Simulation summary

Formula; Space group; Case; Method; d_min(Co–B), q = +1 [Å]
zinc-blende BP; F-43m; cobalt at an interstitial site; r²SCAN; 2.03